First-principles data

Task: estimate the r²SCAN result for Ru11Si5 (Pm-3m, #221) (in the unit cell of Fe11Si5).
Answer: density of states N(E) averaged over approximately EF ± 0.4 eV 0.678 states/eV per atom, Voigt–Reuss–Hill shear modulus 115.2 GPa, VRH-averaged elastic modulus E 327.1 GPa, second-order elastic constant C11 711.1 GPa, second-order elastic constant C12 661.2 GPa and second-order elastic constant C44 275.8 GPa

Q: What does rVV10 give for InPd6V (P4/mmm, #123) (external pressure of 2.5 GPa)?
A: The volume per atom is 15.7 Å3/atom.